Simulation summary

Within DFT-r2SCAN, the (0001) surface of dhcp FeH (space group P63/mmc) is found to have a surface energy per unit area of 1.38 J/m². Within DFT-r2SCAN, UReO6 (space group No. 147) is found to have a net magnetic moment μ of 0.00 Bohr magnetons per atom.